Simulation summary

Li3N [P6/mmm], +2% (0001) biaxial strain, out-of-plane dimension fixed by GW (G0W0@PBE) => calculated E_gap 1.7 eV [experiment: unstrained Li3N (P6/mmm): band gap 2.2 eV (300 K)]
PtCo3Mn4 [P4/mmm] by OFR2 => calculated E_gap 0.0 eV